Simulation summary

crystal & space group & system & functional & result \\
\hline
Cr$_6$GaAs & Pm$\bar{3}$ & silicon on the gallium site (Si$_{Ga}$), 1 out of 4 & DFT-r2SCAN & ΔE$_{sub}$ -1.15 eV \\
Zn6S5Se & C222 & - & DFT-PBEsol & bulk modulus B$_0$ 76 GPa \\
Ni$_7$Zn$_3$ & C2/m & (110) surface, thickness t = 10.3 Å & DFT-PBEsol & net spin moment 0.20 Bohr magnetons per atom \\
Zn$_7$Se$_6$Te & Imm2 & neutral selenium vacancy defect (Vac$_{Se}$) (site 2 of 3), supercell of 28 atoms & DFT-HSE06 & calculated largest E$_g$ near the Fermi energy 1.694 eV; calculated E$_{gap}$ (HOMO-LUMO) 1.694 eV \\